Simulation summary

| formula | system | theory | remark | result |
|---|---|---|---|---|
| dried amorphous SiO2 surface exposing strained Si sites (free OH density 1.4 nm⁻²) | reaction Si3H8 → SiH(SiH3)2* + H* (opening one of the surface's Si-O bonds), 1.45 nm² cell | optB88-vdW//r2SCAN+rVV10 | r2SCAN+rVV10 missed its lab check on barriers; one patch of a glass that a learned potential made; the slab has a lower form | E_TS − E_IS, with the adsorbed state as initial state (IS) 0.54 eV; transition-state energy relative to the separated reactants -0.24 eV |
| Si(001)-(2×1):H at an in-plane strain of −1.5% | reaction SiH4(g) + H* → SiH3* + H2(g) (exchange with a surface group; the molecule's Si atom gives one of its own H atoms to the leaving group, and takes the surface's) at a surface Si atom, 2.29 nm² cell | HSE06-D3(BJ)//r2SCAN+rVV10 | not checked against measurements | surface reaction barrier from the adsorbed reactant, E_act 2.45 eV; transition-state energy relative to the separated reactants 2.17 eV; backward barrier from the adsorbed products 2.50 eV; overall kinetic barrier for reaction and desorption (largest cumulative climb between any state and a later one) 2.45 eV |